Calculated properties

r2SCAN+U+rVV10 gives Tl3NiCl6 in P21/c a net magnetic moment μ of 0.11 Bohr magnetons per atom. DFT (r2SCAN) gives IrBa2O6 in Fm-3m a net magnetic moment μ of 0.09 Bohr magnetons per atom. DFT (r2SCAN) predicts that U3PaNa4S8 in R-3m has a net magnetic moment μ of 0.00 Bohr magnetons per atom. DFT (r2SCAN) gives PuAcLi2O6 in R-3 a net magnetic moment μ of 0.00 Bohr magnetons per atom. DFT (r2SCAN) gives Cs2MgZn3F12 in R-3m a net magnetic moment μ of 0.11 Bohr magnetons per atom. DFT (r2SCAN) gives MnPd14Ge in Amm2 a net magnetic moment μ of 0.00 Bohr magnetons per atom. DFT (r2SCAN) gives MnCo4Al3 in Pmmm a net magnetic moment μ of 0.58 Bohr magnetons per atom. r2SCAN+rVV10 gives Ag5MgCl12 in C2/m a net magnetic moment μ of 0.06 Bohr magnetons per atom. r2SCAN+U predicts that VLiK2F6 in Fm-3m has a net magnetic moment μ of 0.20 Bohr magnetons per atom. DFT (r2SCAN) predicts that Ca9Ge3N2 in P-3m1 has a net magnetic moment μ of 0.07 Bohr magnetons per atom. r2SCAN+rVV10 gives TiCe3K4S8 in R-3m a net magnetic moment μ of 0.25 Bohr magnetons per atom. r2SCAN+U gives VEuLiF6 in C2/c a net magnetic moment μ of 1.00 Bohr magnetons per atom.